intermetallic MnNi₃ (Pm3̄m); optB88-vdW; DOS within ~0.2 eV of E_F: 1.062 states/eV per atom; Fermi velocity averaged over the Fermi surface: 2.545 10⁵ m/s; spin polarisation near the Fermi level: 7.18 %; largest local spin magnetic moment μ_spin: 3.212 Bohr magnetons; vs lab value: ordered moment = 3.2 μB (for Mn, ordered alloy)